compound; space group; case; method; remark; result
ferroelectric LiO₃Ta; R3c; Er_Ta defect; HSE06; -; "nearest-neighbor Er-O distance (charge state -2) 2.14 Å; off-center displacement of Er (charge state -2) 0.02 Å"
gaseous IrCp2; -; name: bis(cyclopentadienyl)iridium; binary-encounter-Bethe (BEB) theory on G0W0 levels//ωB97X-D3(BJ); not checked against measurements; "k_iz (Maxwellian, T_e = 2 eV) 4.4e-15 m³/s; k_iz (Maxwellian, T_e = 3 eV) 1.8e-14 m³/s; k_iz (Maxwellian, T_e = 5 eV) 7.5e-14 m³/s; k_iz (Maxwellian, T_e = 10 eV) 2.9e-13 m³/s"